First-principles data

compound & space group & case & method & remark & work function [eV] & experiment \\
\hline
Ca$_{2}$AgSi (calcium silver silicide) & - & film with its surfaces parallel to the (010) planes, thickness ≈ 8 Å, indices referred to the ordered cell, Hg substituted for the outermost Ag & PBE+rVV10L & - & 3.06 & - \\
(111)-oriented lanthanum hexaboride surface & #221 & slab thickness = 7.2 Å & PBE & - & 4.46 & work function = 2.9 eV (single crystal, (111) face, thermionic and retarding methods) \\
Li2Sn5 & P4/mbm & (100) surface, 5.1 Å film & vdW-DF-cx & - & 3.72 & - \\
(110)-oriented intermetallic Ti$_{2}$PdZn surface & #123 & slab thickness = 6.8 Å & PBEsol & - & 4.38 & - \\
TiNiSi$_{2}$ (titanium nickel silicide) & #31 & (100) face, slab thickness = 5.7 Å & PBE & - & 4.42 & - \\
(110)-oriented intermetallic FeCo$_{2}$Pt$_{3}$ surface & #123 & slab thickness = 3.8 Å & PBEsol & - & 5.22 & - \\
kotulskite (PdTe) & P63/mmc & (11-20) surface, 8.4 Å film & LDA & - & 5.12 & - \\
MnCoSi (manganese cobalt silicide) & #62 & (010) face, slab thickness = 5.3 Å & r²SCAN & doubtful & 4.73 & - \\
TaC & - & (001) film, about 11 Å thick, with Nb for the outermost Ta & optB88-vdW & - & 3.91 & - \\
(11$\bar{2}$0)-oriented distrontium nitride surface & #166 & slab thickness = 3.8 Å & LDA & doubtful & 2.03 & - \\
(100)-oriented carborundum surface & #12 & slab thickness = 5.0 Å & PBEsol & doubtful & 4.51 & SiC (phase not stated): work function = 3.5 eV (apparent (Richardson) work function, thermionic emission) \\
WC-type NbN & P-6m2 & (11-20) surface, 8.9 Å film & PBEsol & - & 4.14 & NbN (phase not stated): work function = 3.92 eV \\